DFT results

A Hf atom (bonded to 1 H at 1.80 Å and 5 O at 2.04 to 2.27 Å; bonded to the added H; 1.0 Å into the amorphous Hf0.5Zr0.5O2 from the interface) at interstitial H (charge -1; 0.5 Å into the amorphous SiO2 from the interface) in a stack of a-Hf<sub>0.5</sub>Zr<sub>0.5</sub>O<sub>2</sub> on a-SiO<sub>2</sub> was studied in PBEsol ΔSCF on HSE06 geometries (remark: atoms' shifts narrowly missed their lab check; one small model of the interface; includes a wider rearrangement of the stack; the frozen core made Hf's shifts 21% too large in test molecules), where its core-level Hf 4f binding-energy shift (relative to the same atom without the defect) equals -0.27 eV, its initial-state part of the Hf 4f shift (relative to the same atom without the defect) equals -0.22 eV and its final-state (screening) part of the Hf 4f shift (relative to the same atom without the defect) equals -0.05 eV. Within HSE06 ΔSCF on r2SCAN geometries, the nitrogen-lanthanum pair (N<sub>O</sub>–La<sub>Zr</sub>) in Hf1 O4 Zr1 (Pc, no. 7) (polar orthorhombic phase, Hf and Zr in alternate (001) planes, charge +2, on the O site with 2 Hf at 2.04 to 2.13 Å and 1 Zr at 2.17 Å, atom: Hf with 6 O at 2.08 to 2.22 Å and 1 N at 2.28 Å, 2.2 Å from the defect) (remark: such values missed their lab check, which had only other elements; the frozen core may make Hf's shifts 10 to 20% too large) is found to have a core-level Hf 4f binding-energy shift (relative to the perfect crystal) of 0.22 eV. Within PBEsol ΔSCF on r2SCAN geometries, the hydrogen-hafnium pair (H<sub>i</sub>–Hf<sub>Zr</sub>) in m-ZrO<sub>2</sub> (charge +1, atom: Hf with 7 O at 2.07 to 2.18 Å and 1 H at 2.35 Å, part of the defect) (remark: such values missed their lab check, which had only other elements; the frozen core may make Hf's shifts 10 to 20% too large) is found to have a core-level Hf 4f binding-energy shift (relative to Hf on Zr's site at charge 0) of 0.29 eV. Within r2SCAN ΔSCF, a Hf atom (bonded to 4 O at 2.01 to 2.10 Å, 1 H at 2.29 Å and 1 N at 2.43 Å; bonded to the added H; 2.5 Å into the monoclinic HfO2(001) from the electrode's outer plane) at interstitial H (1.8 Å into the monoclinic HfO2(001) from the electrode's outer plane) in a stack of monoclinic HfO2(001) between TaN(001) electrodes (remark: atoms' shifts narrowly missed their lab check; one small model of the interface; the stack has a lower, rebuilt form; without the defect, a final state screened by an electron from the metal, up to 1 eV under the poorly screened one; a final state screened by an electron from the metal, up to 1 eV under the poorly screened one; the frozen core made Hf's shifts 21% too large in test molecules) is found to have a core-level Hf 4f binding-energy shift (relative to the same atom without the defect) of 0.50 eV.